DFT results

Calculations on CuGaC4N4 (space group P-43m) with PBEsol+DMFT yield a largest long-lived d-shell local moment in the paramagnetic state of 0.000 μ_B and a maximum instantaneous local moment of a d shell of 0.352 μ_B.

Calculations on Hf2TaV3N6 (space group R32) (on the lattice of Hf2TaNb3N6) with PBEsol+DMFT yield a largest long-lived d-shell local moment in the paramagnetic state of 0.251 μ_B, a maximum instantaneous local moment of a d shell of 1.758 μ_B and a ratio of the quasiparticle effective mass to the band mass of 1.218.